cubic elemental rhodium (Rh) (#225), cleavage through a sheet of V on Rh sites in the (111) plane, 4.0 V atoms/nm² (1 per 4 primitive surface cells), charge-neutral supercell, cleaved between atomic layers 2.19 Å apart | PBEsol on rescaled r2SCAN geometries (remark: not checked against measurements; may be of another magnetic state) | change in the work of rigid separation from the pure host value, per vanadium atom 0.57 eV | maximum traction under rigid separation (estimated at the r2SCAN peak-traction opening) 39.0 GPa | relative change in cohesive strength vs. the pure crystal (estimated at the r2SCAN peak-stress separation) 3.0 %